First-principles data

Q: What does r²SCAN give for a neutral Cs vacancy in CsKMg2Sb2 (P4mm) (24-atom cell)?
A: The average nearest-neighbor outward relaxation at the defect site is -0.049 Å and the maximum displacement of a host atom from its unrelaxed position is 0.166 Å.

Q: What does WC give for Sc$_2$Pt$_4$Zn$_3$ (C2/m)?
A: The theoretical VBM–CBM gap is 0.00 eV.